{"formula": "sodium cuprate(III)", "sg": "Cmcm", "case": "temperature: 300", "xc": "Boltzmann equation in r2SCAN+U", "r2SCAN+U BTE lattice thermal conductivity κ_lat at 300 K, averaged over x, y and z [W m-1 K-1]": 14.88, "lattice thermal conductivity along the least conductive direction at 300 K (r2SCAN+U) [W m-1 K-1]": 5.10, "lattice thermal conductivity anisotropy κ_max/κ_min at 300 K (r2SCAN+U)": 6.4, "mean relative phonon linewidth at 300 K (r2SCAN+U) [%]": 2.0, "proportion of κ_lat due to intermode phonon tunnelling at 300 K (Boltzmann transport, r²SCAN+U) [%]": 2.03}
{"formula": "Cs₂InHfV₃O₁₂", "sg": "P2₁3", "case": "temperature: 300", "xc": "Boltzmann equation in r2SCAN+U", "r2SCAN+U BTE lattice thermal conductivity κ_lat at 300 K, averaged over x, y and z [W m-1 K-1]": 1.07, "minimum over directions of the lattice thermal conductivity κ_l at 300 K from Boltzmann transport using r2SCAN with a Hubbard U correction [W m-1 K-1]": 1.07, "ratio of maximum to minimum directional lattice thermal conductivity at 300 K from the Boltzmann transport equation with r2SCAN+U": 1.00, "mean relative phonon linewidth at 300 K (r2SCAN+U) [%]": 4.5}
{"formula": "ZnPt₃O₇", "sg": "P2/m", "case": "temperature: 300", "xc": "Boltzmann equation in r2SCAN+U", "r2SCAN+U BTE lattice thermal conductivity κ_lat at 300 K, averaged over x, y and z [W m-1 K-1]": 26.71, "mean relative phonon linewidth at 300 K (BTE, r2SCAN+U) [%]": 0.50, "proportion of κ_lat due to intermode phonon tunnelling at 300 K (Boltzmann transport, r²SCAN+U) [%]": 1.00}
{"formula": "vanadyl sulfate", "sg": "C2", "case": "temperature: 300", "xc": "Boltzmann equation in r2SCAN+U", "remark": "without scattering by spins", "r2SCAN+U BTE lattice thermal conductivity κ_lat at 300 K, averaged over x, y and z [W m-1 K-1]": 6.34}
{"formula": "Ni2O3", "sg": "C2/m", "case": "temperature: 300", "xc": "Boltzmann equation in r2SCAN+U", "remark": "without scattering by spins", "r2SCAN+U BTE lattice thermal conductivity κ_lat at 300 K, averaged over x, y and z [W m-1 K-1]": 24.69, "lattice thermal conductivity along the least conductive direction at 300 K (r2SCAN+U) [W m-1 K-1]": 8.18, "lattice thermal conductivity anisotropy κ_max/κ_min at 300 K (r2SCAN+U)": 5.3}
{"formula": "vanadium(II) fluoride", "sg": "Pmn2₁", "case": "temperature: 300", "xc": "Boltzmann equation in r2SCAN+U", "remark": "without scattering by spins", "r2SCAN+U BTE lattice thermal conductivity κ_lat at 300 K, averaged over x, y and z [W m-1 K-1]": 7.70, "lattice thermal conductivity along the least conductive direction at 300 K (r2SCAN+U) [W m-1 K-1]": 3.34, "lattice thermal conductivity anisotropy κ_max/κ_min at 300 K (r2SCAN+U)": 4.3}
{"formula": "MnV₂F₆", "sg": "C2/m", "case": "temperature: 300", "xc": "Boltzmann equation in r2SCAN+U", "remark": "without scattering by spins", "r2SCAN+U BTE lattice thermal conductivity κ_lat at 300 K, averaged over x, y and z [W m-1 K-1]": 7.96, "lattice thermal conductivity along the least conductive direction at 300 K (r2SCAN+U) [W m-1 K-1]": 3.53, "lattice thermal conductivity anisotropy κ_max/κ_min at 300 K (r2SCAN+U)": 3.8}
{"formula": "MnGe₂O₆", "sg": "P4₂/mnm", "case": "temperature: 300, grain: 20", "xc": "Boltzmann equation in r2SCAN+U", "remark": "without scattering by spins", "r2SCAN+U BTE lattice thermal conductivity κ_lat at 300 K, averaged over x, y and z [W m-1 K-1]": 37.48, "minimum over directions of the lattice thermal conductivity κ_l at 300 K from Boltzmann transport using r2SCAN with a Hubbard U correction [W m-1 K-1]": 33.01, "ratio of maximum to minimum directional lattice thermal conductivity at 300 K from the Boltzmann transport equation with r2SCAN+U": 1.41, "mean phonon thermal conductivity κ_ph at 300 K and 20 nm grain size calculated using r2SCAN with a Hubbard U correction [W m-1 K-1]": 10.3}
{"formula": "Na₃AgCu₄O₈", "sg": "C2/m", "case": "temperature: 300", "xc": "Boltzmann equation in r2SCAN+U", "r2SCAN+U BTE lattice thermal conductivity κ_lat at 300 K, averaged over x, y and z [W m-1 K-1]": 9.63, "lattice thermal conductivity along the least conductive direction at 300 K (r2SCAN+U) [W m-1 K-1]": 2.33, "lattice thermal conductivity anisotropy κ_max/κ_min at 300 K (r2SCAN+U)": 10.3, "mean relative phonon linewidth at 300 K (r2SCAN+U) [%]": 2.2, "proportion of κ_lat due to intermode phonon tunnelling at 300 K (Boltzmann transport, r²SCAN+U) [%]": 5.13}
{"formula": "MoF3", "sg": "P6322", "case": "temperature: 300", "xc": "Boltzmann equation in r2SCAN+U", "remark": "without scattering by spins", "r2SCAN+U BTE lattice thermal conductivity κ_lat at 300 K, averaged over x, y and z [W m-1 K-1]": 7.75, "lattice thermal conductivity along the least conductive direction at 300 K (r2SCAN+U) [W m-1 K-1]": 5.72, "lattice thermal conductivity anisotropy κ_max/κ_min at 300 K (r2SCAN+U)": 2.1}
{"formula": "CaV₂O₅", "sg": "Pmmn", "case": "temperature: 300", "xc": "Boltzmann equation in r2SCAN+U", "remark": "without scattering by spins", "r2SCAN+U BTE lattice thermal conductivity κ_lat at 300 K, averaged over x, y and z [W m-1 K-1]": 6.36, "lattice thermal conductivity along the least conductive direction at 300 K (r2SCAN+U) [W m-1 K-1]": 4.29, "lattice thermal conductivity anisotropy κ_max/κ_min at 300 K (r2SCAN+U)": 1.9}
{"formula": "Zn2FeF6", "sg": "C2/m", "case": "temperature: 300", "xc": "Boltzmann equation in r2SCAN+U", "remark": "without scattering by spins", "r2SCAN+U BTE lattice thermal conductivity κ_lat at 300 K, averaged over x, y and z [W m-1 K-1]": 4.49, "lattice thermal conductivity along the least conductive direction at 300 K (r2SCAN+U) [W m-1 K-1]": 2.46, "lattice thermal conductivity anisotropy κ_max/κ_min at 300 K (r2SCAN+U)": 2.8}